{"compound": "Ge₃Si₁₁", "space_group": "R3m", "system": "[1-100] axis strained uniaxially by +1.6%", "method": "GGA-PBEsol", "remark": "without LO-TO splitting", "highest-frequency Γ mode without LO–TO splitting [cm⁻¹]": 491}
{"compound": "LuAl₂Si₂", "space_group": "P-3m1", "system": "ε_biax = +1.6% in the (0001) plane, all other strains zero", "method": "mBEEF", "density of states within about 0.2 eV of the Fermi energy [states/eV per atom]": 0.270, "E_strain [meV/atom]": 8.374, "mean in-plane normal stress in the tension-positive convention [GPa]": 5.161}